With RPBE//rev-vdW-DF2, we obtain for CH2(ads) on Mo3Si(110) (Si-term., 7.4 CH3/nm² preadsorbed) (surface cell area 1.35 nm²) (remark: the same calculation in rev-vdW-DF2 missed its lab check on clean surfaces; the layer rearranges into a lower form than its reference) a formation energy ΔEf with respect to gaseous CH4 and H2 of 2.21 eV and a ΔE_ads relative to the clean surface (positive = weaker adsorption) of 0.92 eV.

With DFT (r2SCAN), we obtain for Ni3Sn4 (space group C2/m) (Ni3Sn4-type, b < c < a setting, monoclinic angle β = 105°, [100] uniaxial tension under relaxed lateral and shear stresses) (remark: this method missed its lab check) an ideal tensile strength (first maximum of the true stress) of 12.4 GPa and an ideal strength to Young's modulus ratio of 0.082.

With ωB97M-V/SMD//B3LYP-D4 with 12 explicit outer waters, we obtain for aqueous-phase [TiO(C9H7NO)(H2O)4]2+ (octahedral, singlet, ligand bound by 1 phenolic O, protonated at ring N; ligand, in any protonation state: 8-hydroxyquinolinate) a total IAO charge on the outer water molecules of 0.52 e.

Calculations on Ti(CH3)Cl3(ads) → Ti(CH2)Cl3(ads) + H(ads) on TiSi2(111) (C54 phase, Si termination, Cl precoverage 10.3 nm⁻²) (surface cell area 1.36 nm²) with optB88-vdW//rev-vdW-DF2 (remark: the same calculation in rev-vdW-DF2 missed its lab check on clean surfaces' barriers; the layer has a lower arrangement that the search missed; the surface itself rearranges; counts from the reactant's rearranged layer; the top may be too high, as its layer is in a higher form than the reactant's; may include a further rebuilding of the surface) yield a transition-state energy relative to the gas-phase reactant of 1.26 eV.

With PBEsol on HSE06 geometries, we obtain for Cr on Al's site in wurtzite AlN (space group P63mc) (charge -1, spin 2, about C3v symmetry, nucleus: Al with 4 N at 1.88 to 1.90 Å, 5.36 Å from the atom with the most spin, mean of 6 alike) a ²⁷Al quadrupolar coupling constant of 1.91 MHz and a spin density integrated over the atom's Voronoi cell of 0.001 electrons.

With binary-encounter-Bethe (BEB) theory on G0W0 levels//ωB97X-D3(BJ), we obtain for gaseous SeH(iPr) (name: hydrido(isopropyl)selenium) (remark: not checked against measurements) a peak position of the electron-impact ionization cross section of 66 eV.

With LAK, we obtain for LiIr3 (space group Imm2) (remark: not checked against measurements) a (ρ₀λ)_a, constant mean free path of 5.62 ×10⁻¹⁶ Ω m², a ρ₀λ product along b (constant mean free path approximation) of 11.1 ×10⁻¹⁶ Ω m², a ρ₀λ product along c (constant mean free path approximation) of 8.76 ×10⁻¹⁶ Ω m² and an orientation-averaged ρ₀λ figure of merit in the constant-mean-free-path approximation of 7.85 ×10⁻¹⁶ Ω m².

Calculations on a defect pair of tungsten incorporated on the hafnium sublattice and carbon incorporated on the oxygen sublattice (W_Hf–C_O) in ordered Hf0.5Zr0.5O2 (space group Pc) (polar orthorhombic phase, Hf and Zr in alternate (001) planes, charge -1, at a 3-fold site of O, C1 symmetry, local vibrational mode: the only one, mainly a stretch of W-C) with DFT (r2SCAN) (remark: its lab check passed, but had no case like this) yield a ¹²C→¹³C isotope shift of the harmonic frequency for the defect's C atom of -37.5 cm^-1.

With ωB97M-V//r2SCAN+rVV10, we obtain for the reaction Si2Cl6 → SiCl3* + SiCl3* (dissociative adsorption; SiCl3 = trichlorosilyl) on wurtzite-structured ZnO(10-10) with no adsorbates (1.34 nm² surface cell) (remark: not checked against measurements) a ΔE_ads before reaction (negative if bound) of -2.41 eV and an E_rxn (product vs. separated reactants) of -3.22 eV.

With optB88-vdW//rev-vdW-DF2, we obtain for the reaction CH3CH2I* → CH2CH2I* + H* on Ru(0001) precovered with 1.3 dmpd per nm² (1.59 nm² cell, dmpd: 2,4-dimethylpentadienyl) (remark: the same calculation in rev-vdW-DF2 missed its lab check on clean surfaces' barriers; the saddle is mainly another motion than the bond's breaking; a reactant or product has no intact minimum; the clean surface's cell may differ in width; the clean surface's value is doubtful; further bonds break past the saddle) a TS energy shift, covered minus clean surface, gas-referenced of 0.18 eV.

Calculations on a Ga atom (bonded to 4 O; 3.55 Å from the defect) at interstitial H (charge +1; as a hydroxyl; nearest metals Ga at 2.2 Å, Zn at 2.3 Å, Zn at 2.3 Å, Zn at 2.7 Å and Zn at 2.8 Å) in amorphous 1:3:6 indium-gallium-zinc oxide with DFT (r2SCAN) (remark: not checked against measurements; a learned potential made the glass; includes a lasting rearrangement of the glass; without the cell's charged background, about 0.2 eV higher per unit of positive charge; with the core hole its sign may differ) yield a Ga 1s BE shift (initial state only) vs. mean Ga BE of the defect-free film of 0.20 eV and a Ga 1s BE shift (initial state only, same atom, defective minus pristine) of -0.14 eV.

With optB88-vdW//rev-vdW-DF2, we obtain for the reaction SiHCl3* → SiCl3* + H* on Si-terminated MnP-type RhSi(011) (axes b < a < c) precovered with 3.8 PF3 per nm² (surface cell area 1.58 nm²) (remark: the same calculation in rev-vdW-DF2 missed its lab check on clean surfaces' barriers) a transition-state energy relative to the adsorbed reactant of 0.40 eV and a transition-state energy relative to the gas-phase reactant of -0.17 eV.

Calculations on the band of the antisymmetric Hf-Cl stretch of Cl bonded to Hf and Ti (one mode per cell) at the reacting site after the step HfCl4 → HfCl3* + Cl* on bare TiN(100) (cell area 1.2 nm²) with r2SCAN+rVV10 (remark: the product may have lower forms) yield an average length of the stretching bonds of 2.380 Å and a Cartesian spring constant between the bonded atoms along the internuclear axis of 11.2 eV/Å².

With ωB97X-D3(BJ), we obtain for the gas-phase addition W((CH3)3CN)2(N(CH3)2)2 + SiH2Cl2 → W(SiH2ClNC(CH3)3)((CH3)3CN)(N(CH3)2)2Cl a Hirshfeld atomic charge q(W) in the product of 0.67 e and a Hirshfeld atomic charge q(Si) in the product of 0.34 e.

With r2SCAN+rVV10, we obtain for a surface Hf atom (bonded to 6 O, and to O of the adsorbate; 3.0 Å below the adsorbate-free surface's top heavy atom) beside the adsorbed product of the step O-AlMe2* + H2O → O-AlMe(OH)* + CH4 (earlier: AlMe3 monomer binds at O-H and loses Me as CH4) on a-HfO2 functionalized with OH at 6.7 groups/nm² (at a coverage of 0.84/nm²) (remark: one small patch, and a learned potential made the glass; the product may have lower forms) a shortest Hf–O bond of 2.05 Å, a d_max(Hf–O) of 2.24 Å and a length of the Hf-O bond to the adsorbed species of 2.36 Å.

With DD-PBE0 on HSE06 geometries, we obtain for a defect pair of scandium incorporated on the silicon sublattice and aluminum incorporated on the silicon sublattice (Sc_Si–Al_Si) in 4H-silicon carbide (4H polytype, charge -1, spin 1/2, on the hexagonal site of Si and the quasi-cubic site of Si, about Cs symmetry, nucleus: Si with 4 C at 1.83 to 1.88 Å, 1.83 Å from the atom with the most spin, mean of 2 alike) a spin density integrated over the atom's Voronoi cell of 0.004 electrons.